- GaSbO₃ [P2₁/c, #14], temperature: 300, mass of: Sb, mass: 209.0: Boltzmann equation in r2SCAN, with Sb's mass set to 209 Tr(κph)/3 at T = 300 K from the phonon Boltzmann equation at the r2SCAN level, with one atomic species assigned a different mass 4.19 W/(m K), lattice thermal conductivity along the most conductive direction at 300 K (BTE, r2SCAN, atomic mass of one element changed) 4.76 W/(m K), smallest principal component of the lattice thermal conductivity tensor at 300 K from the Boltzmann transport equation with r²SCAN and a modified mass for one element 3.20 W/(m K), κ_lat anisotropy ratio (max/min) at 300 K from the r2SCAN phonon BTE with mass substitution on a single element 1.49, orientationally averaged lattice thermal conductivity κl at 300 K with monoisotopic elements and mass substitution on one species (Peierls–Boltzmann equation, r2SCAN) 4.20 W/(m K), average frequency-normalised phonon broadening at 300 K from Boltzmann transport in r2SCAN with a modified mass for one element 2.33 %